Computed values

Q: What does r²SCAN give for MoRu2Ni (P4/mmm) (+0.8% uniaxial strain along [100])?
A: The electronic density of states near the Fermi level (within about 0.2 eV) is 0.617 states/eV per atom, the Fermi velocity averaged over the Fermi surface is 4.882 10⁵ m/s, the energy difference ΔE with respect to the unstrained lattice is 0.808 meV atom⁻¹ and the uniaxial stress (+ tensile, − compressive) is 2.537 GPa.

Q: What does HSE06+D3(BJ) give for C6Cl4S4 (P21/c) (+2.4% uniaxial strain along [001], other dimensions held)?
A: The effective mass of electrons is 1.29 m0.